Q: What does r2SCAN on HSE06 geometries give for a complex of a C substitutional on O and a Cl substitutional on O (CO–ClO) in m-zirconium dioxide (charge -2, spin 1/2, on the O site with 4 Zr at a mean 2.21 Å and the O site with 3 Zr at a mean 2.09 Å, about C1 symmetry, nucleus: Zr with 7 O at 2.06 to 2.29 Å, 5.55 Å from the atom with the most spin) (remark: not checked against measurements)?
A: The quadrupole coupling eQVzz/h of ⁹¹Zr is -25.1 MHz.

Q: What does DFT-HSE06 give for a complex of a Nb substitutional on Hf and a Zr substitutional on Hf (NbHf–ZrHf) in monoclinic hafnia in P2_1/c (charge -1, spin 1, about C1 symmetry, nucleus: Zr with 7 O at 1.99 to 2.28 Å, part of the defect, 3.92 Å from the atom with the most spin) (remark: not checked against measurements)?
A: The quadrupole coupling eQVzz/h of ⁹¹Zr is -30.6 MHz and the field-gradient asymmetry η is 0.48.

Q: What does PBEsol on HSE06 geometries give for a complex of an Al substitutional on Zr and a W substitutional on Hf (AlZr–WHf) in ordered Hf0.5Zr0.5O2 in Pc (polar orthorhombic phase, Hf and Zr in alternate (001) planes, charge -2, spin 3/2, about C1 symmetry, nucleus: Zr with 7 O at 2.05 to 2.24 Å, 3.42 Å from the atom with the most spin) (remark: not checked against measurements)?
A: The quadrupole coupling eQVzz/h of ⁹¹Zr is 17.3 MHz.

Task: estimate the DD-PBE0 on HSE06 geometries result for a complex of a Zr substitutional on Y and a Zr substitutional on Y (ZrY–ZrY) in C-type yttria (charge -1, spin 1/2, on the Y site with 6 O at a mean 2.28 Å and the Y site with 6 O at a mean 2.28 Å, about C1 symmetry, nucleus: Zr with 6 O at 2.16 to 2.26 Å, part of the defect and with the most spin) (remark: not checked against measurements).
Answer: quadrupole coupling eQVzz/h of ⁹¹Zr -33.1 MHz

Q: What does PBEsol on HSE06 geometries give for an oxygen–silicon divacancy (VO–VSi) in tetragonal zirconium silicate in I4_1/amd (charge -1, spin 1/2, about C1 symmetry, nucleus: Zr with 8 O at 2.07 to 2.28 Å, 2.07 Å from the atom with the most spin) (remark: this charge is never the stable one)?
A: The quadrupole coupling eQVzz/h of ⁹¹Zr is -30.7 MHz and the net spin on the atom (in its Voronoi cell) is -0.003 electrons.

Task: estimate the DD-PBE0 on HSE06 geometries result for a complex of a Zr substitutional on Al and a Zr substitutional on Al (ZrAl–ZrAl) in alpha-aluminum oxide (charge +1, spin 1/2, about D3 symmetry, nucleus: Zr with 6 O at 2.02 to 2.16 Å, part of the defect and with the most spin, mean of 2 alike) (remark: not checked against measurements).
Answer: quadrupole coupling eQVzz/h of ⁹¹Zr -21.3 MHz

Q: What does PBEsol on HSE06 geometries give for a complex of a Zr substitutional on Al and a Zr substitutional on Al (ZrAl–ZrAl) in aluminum nitride (charge -1, spin 1/2, about Cs symmetry, nucleus: Zr with 5 N at 2.11 to 2.62 Å, part of the defect and with the most spin) (remark: not checked against measurements)?
A: The quadrupole coupling eQVzz/h of ⁹¹Zr is 31.1 MHz.